Computed values

Al$_{2}$LaO$_{6}$Y (I$\bar{4}$2m), -4.5% uniaxial strain parallel to [001]
functional: DFT (PBEsol)
a-axis lattice constant: 5.342 Å
c: 7.206 Å
crystallographic density D$_{x}$: 6.102 g/cm^3
mean NN distance: 1.963 Å
minimum distance from Al to its nearest neighbors: 1.802 Å
maximum distance from Al to its first-shell neighbors: 1.923 Å

O$_{4}$TiV (Cmmm), -2% uniaxial strain parallel to [010]
functional: DFT (PBE)
maximum distance from Ti to its first-shell neighbors: 1.979 Å
average Poisson strain: 0.274 %